[r2SCAN] tetragonal barium yttrium tantalate, evaluated at temperature T = 300 K: median MFP of heat-carrying phonons = 1.8 nm, median v_g (heat carriers) = 2.2 km s⁻¹, τ_median of heat-conducting phonons = 0.86 ps